{"compound": "thermal ALD of rhodium films on the (111) face of rhodium by successive exposures to [Rh(η5-C5H4Et)(η4-1,3-cyclohexadiene)], NH3 and H2", "system": "doses: 10 Pa for 2 s then 100 Pa for 10 s then 100 Pa for 10 s, with 5 s purges, chd: 1,3-cyclohexadiene", "method": "a mean-field microkinetic model on rev-vdW-DF2 (worse than guessing on published processes)", "remark": "this model missed its lab check; the model has no sink for the precursor's carbon, so any that stays limits growth; self-limited growth", "net GPC (Rh, 300 °C) [atoms/nm²]": 2.0, "net GPC (Rh, 400 °C) [atoms/nm²]": 1.6}